Within PET-OMat-S+D3(BJ) (machine-learned potential), In2GaSb3 [P3m1] (remark: without LO-TO splitting) is found to have a highest zone-center phonon frequency of 203 cm⁻¹.
Within DFT-PBE, ordered Li0.5K0.5TaO3 [R3] is found to have a volume of 12.9 Å³ per atom.
Within MACE-MPA-0 (machine-learned potential), BaGa2Al2 [Imm2] is found to have a lowest optical phonon at the zone centre (negative if imaginary) of 61.67 cm⁻¹.
Within EAM (force field), TiWAl6 [P4/mmm] (biaxially strained by -1.6% in the (001) plane) (remark: doubtful: it relaxed to a cell whose proportions differ from the given one's by over 8%; without LO-TO splitting) is found to have a highest zone-center phonon frequency of 292 cm⁻¹.